DFT results

crystal  symmetry  theory  result
BaCaBiBr  #166  r2SCAN+rVV10  number of 4p electrons per bromine atom in filled states 5.8; VBM-referenced center of mass of the occupied Br 4p partial DOS -3.43 eV
YSc$_{4}$Sb$_{5}$  #71  r2SCAN+rVV10  centre of gravity of the occupied Sb 5p states with respect to the Fermi energy -2.46 eV
Y5CSe4  I4/m  r²SCAN  bare intraband plasma frequency ħω_p 4.40 eV; smallest eigenvalue of the unscreened plasma frequency tensor 4.13 eV; ħω of the lowest plasmon 1.90 eV; width of the transparent region above the plasmon frequency 0.00 eV; solar absorptance of an opaque sample 56 %; luminous transmittance T$_{lum}$ for a 10 nm thin film 77 %
Li$_{3}$Cu$_{4}$SnO$_{8}$  #12  r²SCAN  shortest Cu–O bond length 1.92 Å; shortest Li–O bond length 2.04 Å; shortest Sn–O bond length 2.05 Å